Simulation summary

r2SCAN with semicore states predicts that an O atom (bonded to 4 Zn at 1.92 to 2.01 Å) in amorphous In-Zn mixed oxide with a molar In-to-Zn ratio of 1:3 (undefected host, quenched structure no. 1) (remark: such values missed their lab check; a learned potential made the glass) has a ¹⁷O quadrupole coupling constant (C_Q) of 1.59 MHz.

LC-ωPBE-D3(BJ)/SMD//B3LYP-D4 predicts that the cleavage of the Al–O bond by aqueous H2PO4⁻ in the Al(OH)2(H2O)-OAl(OH)2(H2O) cluster model of Al2O3 (pathway other than the lowest located, new ligand first coordinates at the metal center, 3 additional waters treated explicitly, 1 molar etchant) (remark: this method missed its lab check; the metal has fewer neighbors than in many solids, so may react far more easily than its film; the metal may hold too few waters; ωB97M-V's barriers on metals are below measured ones; forms with a further bridge, which can be much lower, were left out) has a maximum Gibbs energy rise from the reactants or any minimum to a later transition state at 25 °C of 40.7 kJ mol⁻¹.

r2SCAN+rVV10 gives polar orthorhombic Hf0.5Zr0.5O2 (space group 29) with a cation-site Ti fraction of 6.25% ((001) film with εxx = εyy = -2% in the film plane, one quasirandom Hf15Zr15Ti2O64 supercell, monodomain, index 1 for the long axis, index 3 for the polarization direction relative to fluorite) (remark: not checked against measurements) an e33 of -0.87 C/m2, an e31 of -1.14 C/m2, an e32 of -1.87 C/m2, an e15 of -0.12 C/m2 and an e24 of 0.88 C/m2.

rev-vdW-DF2 gives TaHBr4/Al3Ta(110) (Al-terminated) a shortest interfacial Ta–Al bond, adsorbate Ta to surface Al of 2.77 Å, a d_min(Ta_ads-Ta_surf) of 2.87 Å, a shortest interfacial Br–Al bond, adsorbate Br to surface Al of 2.48 Å, a shortest interfacial H–Al bond, adsorbate H to surface Al of 1.72 Å, a maximum Ta-Br bond length within the adsorbate of 2.85 Å and a d(Ta–H) in the adsorbate of 1.83 Å.

HSE06 on r2SCAN geometries gives a Ga atom (bonded to 5 O; 3.37 Å from the defect) at interstitial H (charge -1; as a hydroxyl; nearest metals Ga at 2.4 Å, Ga at 2.4 Å, Zn at 2.9 Å, Ga at 2.9 Å and Ga at 3.3 Å) in amorphous Ga-Zn mixed oxide with a molar Ga-to-Zn ratio of 5:1 (remark: such values missed their lab check; a learned potential made the glass; metals trap two of the electrons, and in HSE06 such forms are almost never as stable as charge +1; the sign means little, as η is near 1) a NQCC C_Q for Ga-71 of 22.3 MHz.

DD-RSH-CAM gives a substitutional arsenic impurity at the oxygen site (As_O) in B-Ta2O5 in C2/c (occupying 8f with 2 Ta neighbours at an average 1.92 Å) (remark: a further charge may be stable; this method missed its lab check) a most positive stable charge of 5 e and a minimum stable charge q_min of -1 e.

HISS predicts that a vacancy on the carbon sublattice (V_C) in 4H-SiC in P63mc (k configuration on the C sublattice, M(q = 0) = 0 μ_B, M(q = -1) = 1 μ_B) (remark: one charge is never the lowest (negative U)) has a mass-weighted atomic displacement between the relaxed 0 and -1 charge states of 2.25 amu^½ Å and a largest atom displacement on changing charge state, 0/-1 of 0.23 Å.

HSE06 on r2SCAN geometries predicts that an O atom (bonded to 1 In, 1 Ga and 1 Zn; 2.95 Å from the defect) at interstitial H (charge -1; as H on metal; nearest metals In at 1.8 Å, Ga at 2.7 Å, Zn at 2.8 Å, Ga at 3.1 Å and In at 3.3 Å) in reduced-density amorphous InGaZnO4 (ρ = 4.75 g cm⁻³) (remark: such values missed their lab check; a learned potential made the glass; usually not the lowest form at this charge) has a ¹⁷O quadrupole coupling constant (C_Q) of 6.00 MHz.

LDA on r2SCAN+rVV10 geometries gives a slab model of the orthorhombic Pca21 ZrO2 (011) surface (free-standing, 8 cation layers) (polar axis c, with 1 × (O²⁻ added on the positive face and O²⁻ taken off on the negative face) per 38 Å² cell) (remark: not checked against measurements; it may have no barrier to the lower form; only metastable) an E_vac(P+ face) − E_vac(P− face) of 1.31 eV.

LAK on r2SCAN geometries predicts that an O atom (bonded to 1 In, 1 Ga and 1 Zn; 2.39 Å from the defect) at interstitial H (charge +1; as a hydroxyl; nearest metals Zn at 2.5 Å, In at 2.7 Å, Ga at 2.8 Å, Ga at 3.0 Å and In at 3.1 Å) in a-InGaZnO (In:Ga:Zn = 3:1:2) (remark: such values missed their lab check; a learned potential made the glass; the structure isn't a minimum in HSE06) has a ¹⁷O quadrupole coupling constant (C_Q) of 4.48 MHz.

r2SCAN+rVV10 predicts that polar orthorhombic (Pca21) ZrO2 with Gd on 6.25% of the cation sites, Ce on 3.12% of the cation sites and compensating vacancies on 1.56% of the O sites (stress-free, one quasi-random Zr29Gd2CeO63 cell, uniform polarization reversal with oxygen crossing the cation planes, through Pbcm) (remark: this method missed its lab check; real films switch at far lower fields) has a forward intrinsic coercive field (maximum-slope estimate from the switching path) of 13.5 MV/cm and a backward intrinsic coercive field (maximum-slope estimate from the switching path) of 16.8 MV/cm.

HSE06 predicts that a substitutional germanium impurity at the nitrogen site (Ge_N) in wurtzite AlN (spin state with total moment 1 μB for defect charge 0 and 0 μB for defect charge -1) has a mass-weighted atomic displacement between the relaxed 0 and -1 charge states of 1.57 amu^½ Å and a largest atom displacement on changing charge state, 0/-1 of 0.13 Å.

transition-state theory on RPBE with r2SCAN+rVV10's prefactor predicts that an adsorbed Ru monomer on Ir(111) stretched biaxially by 1.5% (remark: not checked against measurements; functionals disagree on its spin) has a per-path rate constant for hopping in the lowest-barrier direction at 25 °C of 1.3e+06 s⁻¹, a per-path rate constant for hopping in the lowest-barrier direction at 100 °C of 2.4e+07 s⁻¹, a per-path rate constant for hopping in the lowest-barrier direction at 250 °C of 6.5e+08 s⁻¹ and a per-path rate constant for hopping in the lowest-barrier direction at 400 °C of 4.1e+09 s⁻¹.

HSE06 on r2SCAN geometries gives Cu_i in amorphous Zn2SiO4 (EF = Eg/2 above the VBM) (remark: not checked against measurements; a learned potential made the glass) a lowest-energy charge state of 2 e.

r2SCAN+rVV10//rev-vdW-DF2 gives the reaction Ru(cymene)* → Ru* + cymene* on Ru(10-15) (cymene: p-cymene) (remark: this method puts whole depositions too far uphill) a reaction energy relative to isolated adsorbed species, without coadsorbate interactions of 0.23 eV.

scalar-relativistic r2SCAN predicts that the isolated neutral Mn–I diatomic system (pair energy minus the sum of the isolated-atom energies, lowest state found) (remark: not checked against measurements) has an interaction potential at an internuclear distance of 0.7 Å of 648.7 eV, an interaction potential at an internuclear distance of 0.8 Å of 403.7 eV, an interaction potential at an internuclear distance of 0.9 Å of 260.3 eV, an interaction potential at an internuclear distance of 1 Å of 169.3 eV, an interaction potential at an internuclear distance of 1.1 Å of 108.9 eV and an interaction potential at an internuclear distance of 1.2 Å of 71.69 eV.